Formula; Space group; Case; Functional; Remark; Result
amorphous 1:3:2 indium-gallium-zinc oxide; -; "O atom (bonded to 2 Ga and 1 Zn; 3.12 Å from the defect) at an O vacancy (charge +2; the missing O was bonded to 1 In, 1 Ga and 2 Zn; nearest metals In at 2.4 Å, Zn at 2.5 Å, Zn at 2.8 Å, Ga at 3.0 Å and Ga at 3.3 Å)"; LAK on r²SCAN geometries; "such values missed their lab check; a learned potential made the glass"; electric quadrupole coupling constant C_Q of the O-17 nucleus 4.46 MHz
model structure 2 for the SiO2-on-Si(001) system; -; "Si atom (bonded to 1 H at 1.48 Å, 2 O at 1.64 to 1.65 Å and 1 Si at 2.45 Å; 0.9 Å into the amorphous SiO2 from the interface) in a stack"; HSE06 ΔSCF; "atoms' shifts narrowly missed their lab check; one small model of the interface; the frozen core made Si's shifts 12% too large in test molecules; includes this model's interface dipole"; ΔEB(Si 2p) referenced to the average line position inside the silicon 2.35 eV
slab model of the orthorhombic Pca21 HfO2 (001) surface (free-standing, 6 cation layers); -; polar axis c, 1×2 cell, with 2 × (OH⁻ added on the positive face and H⁺ added on the negative face), doped with 1 Mg for Hf and 1 O vacancy per 52 Å² cell, dopants in the outermost cation layer at the polarization's negative face; one-shot HSE06 on r²SCAN+rVV10 orbitals and geometries; "not checked against measurements; sensitive to the arrangement of H; the k-mesh can miss a band edge"; "ionisation potential at the positive polar surface 7.45 eV; ionization potential of the negatively polarized surface 6.48 eV; χ (P⁺ surface) 2.21 eV; electron affinity E_vac − EC on the side with negative bound polarization charge 1.24 eV; computed band gap (counting any surface states) 5.24 eV"
electron-attachment-induced cleavage of vapor-phase InClI into neutral InCl and the atomic iodine anion; -; -; r²SCAN-D4//ωB97X-D3(BJ); not checked against measurements; thermodynamic threshold energy at 0 K -1.97 eV
gas-phase dissociative electron attachment e⁻ + AlCpMe2 → AlCpMe + CH3⁻; -; -; ωB97M-V//ωB97X-D3(BJ); not checked against measurements; thermodynamic threshold energy at 0 K 3.34 eV
amorphous Si3N4 film surface with NH2 and NH site densities of 4.3 and 4.3 nm⁻², respectively; -; "reaction N-H* + Hf(MeCp)2Me(OMe) → N-Hf(MeCp)2Me* + MeOH (Hf(MeCp)2Me(OMe) = methoxo(methyl)bis(methylcyclopentadienyl)hafnium) at a full inhibitor layer of acetic acid (bound by AcOH + NH2* → C2H3O2* + NH3; 4.3 per nm²), 1.16 nm² cell, gas at 10 Pa"; transition-state theory on r²SCAN+rVV10; "not checked against measurements; a spectator ligand has slipped on or left its metal; its edge-sharing tetrahedra may be unusually reactive; one patch of a glass that a learned potential made; the slab has a lower form; with estimated vibrations"; "log10 k in s⁻¹ for the product desorption step at 250 °C 11.7; log10 of the reactive sticking probability at 250 °C -23.9"
wurtzite AlN in which Zn replaces 12.5% of the cations and 4.17% of the N sites are left vacant for charge compensation; -; stress-free, one quasi-random Al42Zn6N46 cell; LDA; the same calculation in r2SCAN+rVV10 missed its lab check; thickness-extensional coupling factor squared, k_t² 7.9 %
surface-bound Al(N(CH3)2)F2 on the (110) facet of gamma-phase TiAl terminated by aluminum atoms; -; -; rev-vdW-DF2; -; "ΔE_ZPE upon adsorption 0.02 eV; net adsorbate charge (Bader partitioning of the electron density) -1.08 e; ΔΦ_ads at an area of 1.37 nm² per adsorbate 0.05 eV; maximum harmonic vibrational wavenumber of the adsorbate 3001 cm⁻¹"
Pt(111) without adsorbates; -; one impact of a neutral 4 eV Xe atom, incident at 45° from the normal, on a line that passes 1.72 Å from Pt at the top and 1.99 Å from Pt at the top, slab at 0 K, depths below the host's highest atom, negative above it; r²SCAN molecular dynamics; one trajectory, not a mean; "potential energy change at 1.3 fs -0.06 eV; potential energy change at 27.2 fs -0.10 eV; potential energy change at 53.7 fs -0.11 eV; potential energy change at 80.2 fs -0.03 eV; potential energy change at 107.3 fs 0.36 eV; potential energy change at 136.7 fs 1.41 eV"
BaGe3; P63/mmc; r2SCAN structure; r²SCAN+SOC + Boltzmann transport with a constant relaxation time; "the same calculation in r2SCAN missed its lab check on Hall coefficients for a constant mean free path; so anisotropic that a polycrystal's value can lie far from the mean"; "ordinary Hall effect (OHE) coefficient in a weak a-axis magnetic field at 295 K (negative for electrons) -0.806 ×10⁻¹⁰ m³/C; 295 K low-field ordinary Hall coefficient (B along c, electrons negative, holes positive) -22.8 ×10⁻¹⁰ m³/C; orientationally averaged weak-field ordinary Hall coefficient at 295 K -8.15 ×10⁻¹⁰ m³/C"
HfO2 with the monoclinic P21/c structure, Al acceptors on 6.25% of the cation sublattice, O-site vacancies (1.56%) providing charge compensation; -; clamped to the polar phase's (001) plane at +2% biaxial strain, in its own lowest orientation, one quasi-random Hf30Al2O63 cell; r²SCAN+rVV10; not checked against measurements; computed band gap (counting any defect levels) 4.54 eV
pristine monoclinic ZrO2(-111); -; "N atom (bonded to 2 C and Hf, and to Zr of the surface; one of 2 alike) of intact adsorbed Hf(NEtMe)4, coverage 0.75 per nm²"; r²SCAN ΔSCF on r²SCAN+rVV10 geometries; not checked against measurements; "N 1s CLS (reference: N bound to 2 C and 1 Hf in gas-phase TEMAHf) -0.20 eV; N 1s BE shift due to initial-state effects, relative to N coordinated by 2 C and Hf in gas-phase TEMAH 0.88 eV; screening contribution to the N 1s binding energy shift with respect to N bound to 2 C and Hf in gaseous TEMAH -1.08 eV"
amorphous WO3 with 4.1 OH per nm² (a model of tungsten's native oxide); -; "reaction Ru(tmm)(CO)3 → Ru(tmm)(CO)2* + CO (Ru(tmm)(CO)3 = tricarbonyl(trimethylenemethane)ruthenium) at a full inhibitor layer of trimethoxy(propyl)silane (bound by Si(nPr)(OMe)3 + H* → SiC5H13O2* + CH4O; 2.0 per nm²), 1.46 nm² cell, gas at 10 Pa"; transition-state theory on r²SCAN+rVV10; "not checked against measurements; an unconfirmed saddle; one patch of a glass that a learned potential made; with estimated vibrations"; "lg(A/s⁻¹) for the forward reaction of the adsorbed reactant, T = 250 °C 13.0; lg(k/s⁻¹) for the reaction starting from the adsorbed state, 250 °C -6.6"
pair of neutral Li and Zn atoms in vacuum; -; lowest electronic state found, relative to the separate atoms; scalar-relativistic LDA; not checked against measurements; "two-body interaction energy at 0.07 Å separation 10995.7 eV; two-body interaction energy at 0.1 Å separation 6441.7 eV; two-body interaction energy at 0.125 Å separation 4497.6 eV; two-body interaction energy at 0.15 Å separation 3282.1 eV; two-body interaction energy at 0.2 Å separation 1882.5 eV; two-body interaction energy at 0.25 Å separation 1154.6 eV"
atomic aluminum adsorbed on the Al-terminated (001) surface of AuAl in the P21/m structure; -; ideal cut, lowest-energy termination, cell with β = 92°; RPBE + transition-state theory with r²SCAN vibrations; "the same calculation in r2SCAN missed its lab check on pure metals' adatoms; its lowest form is Al on Au's site plus Au adatom; this ideal face wouldn't be stable in equilibrium"; log10 of the defect diffusion coefficient in cm²/s at 300 °C perpendicular to [010] -7.2
clean (110) facet of W; -; "reaction C6H6N* + H2 → aniline + H* at a full inhibitor layer of aniline (bound by aniline → C6H6N* + ½ H2; 2.0 per nm²), 1.48 nm² cell"; rev-vdW-DF2//r²SCAN+rVV10; "r2SCAN+rVV10 missed its lab check on layers' densities and losses; a barrierless path may exist; includes a rearrangement of the surface; the adsorbed molecule has a nearly broken bond; the saddle covers only part of the step"; activation barrier from the adsorbed state 0.20 eV
4H-silicon carbide; -; Si_C–V_C pair, 4H polytype, charge +1, spin 1/2, on the quasi-cubic site of C and the quasi-cubic site of C, about C1 symmetry; DD-PBE0 on HSE06 geometries; -; "N↑ − N↓ summed over all C atoms 0.35 electrons; N↑ − N↓ summed over all Si atoms 0.65 electrons"
amorphous 5:1:3 indium-gallium-zinc oxide; -; "In atom (neighbours O at 2.03, 2.07, 2.17, 2.23 and 2.25 Å; nearest metal In at 3.01 Å; 2.63 Å from the defect) at an O vacancy (charge +1; the missing O was bonded to 4 In; nearest metals In at 2.0 Å, In at 2.4 Å, In at 2.6 Å, In at 2.6 Å and Zn at 3.3 Å)"; LAK on r²SCAN geometries; "a learned potential made the glass; it may ionize in a larger cell"; "s-projected atomic spin population (PAW sphere) 0.001 electrons; spin-up minus spin-down p occupancy of the atom's PAW sphere 0.003 electrons; local d spin magnetization in the PAW sphere 0.006 electrons"
monoclinic (P21/c) ZrO2 with Ge on 12.5% of the cation sites, with the dopants filling adjacent cation planes in turn, normal to the polar phase's b axis; -; stress-free, Zr28Ge4O64 cell; HSE06 on r²SCAN+rVV10 geometries; "not checked against measurements; the monoclinic phase is strongly distorted"; computed band gap (counting any defect levels) 5.39 eV
gaseous GaCpCl2; -; name: dichloro(cyclopentadienyl)gallium; PBE0-D3(BJ)//ωB97X-D3(BJ); not checked against measurements; "vertical ionization energy 9.17 eV; IE_ad (rearranged cation structure) 8.43 eV; adiabatic EA (anion rearranges during geometry optimization) 1.48 eV; vertical detachment energy (VDE) of the structurally rearranged anion 2.94 eV"
surface reaction BC(ads) → B(ads) + C(ads) on Al3Ta(110) with Al termination; -; -; harmonic transition-state theory on rev-vdW-DF2; this method missed its lab check on barriers; "log10(kf/s⁻¹) at 200 °C -9.6; log10(kf/s⁻¹) at 300 °C -5.6; log10(kf/s⁻¹) at 400 °C -2.9; lg(k_rev/s⁻¹) at 300 °C, site-normalised, unit coverages 8.8"
silicon (Si); Fd-3m; in shear on (111) along [1-10], other stresses relaxed; r2SCAN; -; "minimum Si–Si distance at maximum stress among atoms that are neighbors in the unstrained crystal 2.32 Å; longest Si–Si bond length at peak stress (bonds as defined in the unstrained crystal) 2.42 Å"
amorphous 2:1:1 indium-gallium-zinc oxide; -; defect-free; LAK on r²SCAN geometries; "such values missed their lab check, which had only other elements; a learned potential made the glass"; "¹¹⁵In NMR quadrupolar coupling C_Q (mean absolute value, averaged over 7 melt-quench models) 197 MHz; lowest per-sample mean magnitude of the ¹¹⁵In nuclear quadrupole coupling constant C_Q across 7 quenched samples 182 MHz; upper end of the range of mean ¹¹⁵In C_Q magnitudes across 7 quenched samples 207 MHz; scatter (1σ) of the mean size of the quadrupole coupling C_Q of ¹¹⁵In (over 7 quenched samples) 8 MHz"
an isolated pair of neutral Na and Sc atoms; -; lowest electronic state found; scalar-relativistic r²SCAN; -; "E(next) − E(lowest) for the electron configurations found at R = 1.5 Å 0.15 eV; E(next) − E(lowest) for the electron configurations found at R = 1.6 Å 0.31 eV; E(next) − E(lowest) for the electron configurations found at R = 1.8 Å 0.45 eV; E(next) − E(lowest) for the electron configurations found at R = 2 Å 0.44 eV; E(next) − E(lowest) for the electron configurations found at R = 2.2 Å 0.34 eV; E(next) − E(lowest) for the electron configurations found at R = 2.4 Å 0.22 eV"
a-Al60Ti40; -; without spin; r2SCAN; "not checked against measurements; a learned potential made the glass"; "density 3.57 g/cm³; density of states at the Fermi level 0.66 states/(eV atom)"
low-density non-crystalline InGaZnO4 (mass density 4.75 g/cm³); -; O atom (bonded to 2 Ga and 1 Zn at 1.86 to 1.94 Å), defect-free, quenched sample 7; r2SCAN; "such values missed their lab check; a learned potential made the glass"; "electric quadrupole coupling constant C_Q of the O-17 nucleus 5.81 MHz; ηQ 0.84"
Si2H6 adsorbed on hydroxylated α-quartz SiO2(0001) with 9.7 geminal OH groups per nm²; -; coverage 0.70 per nm², intact; ωB97M-V//r²SCAN+rVV10; the same calculation in r2SCAN+rVV10 missed its lab check; adsorption energy (negative if bound) -0.36 eV
gas-phase ion-pair formation e⁻ + SnMe2Br2 → SnMeBr2⁻ + CH3⁺ + e⁻; -; -; ωB97M-V//ωB97X-D3(BJ); not checked against measurements; thermodynamic threshold energy at 0 K 9.42 eV
polar orthorhombic (Pca21) ZrO2 with Sr on 3.12% of the cation sites and compensating vacancies on 1.56% of the O sites; -; (001) film at 0% biaxial strain, one quasi-random Zr31SrO63 cell, uniform polarization reversal with the polar and spacer layers swapping roles; PBEsol; not checked against measurements; "transition-state energy for polarization switching, relative to the initial polar state 44.9 meV per formula unit; total energy change on polarization reversal with the dopant configuration frozen 20.5 meV per formula unit; switched charge density along c divided by two (Ps) 49.5 μC cm⁻²"
gas-phase dissociative ionization e⁻ + GaMeBr → GaBr⁺ + CH3 + 2 e⁻; -; -; B2GP-PLYP-D3(BJ)//ωB97X-D3(BJ); not checked against measurements; thermodynamic threshold energy at 0 K 10.38 eV
pyridine* on clean Ni(111); -; coverage 1.20 per nm², intact; rev-vdW-DF2; -; min. d(N–Ni), adsorbate N to surface Ni 1.95 Å
the reaction CCHCHCHCC* → CCHCHCHC* + C* on Al/Sc-terminated Al3Sc(111); -; -; harmonic transition-state theory on r²SCAN+rVV10//rev-vdW-DF2; "the same calculation in rev-vdW-DF2 missed its lab check on barriers; an adsorbed atom has sunk below the surface"; lg(k_rev/s⁻¹) at 300 °C, site-normalised, unit coverages 2.9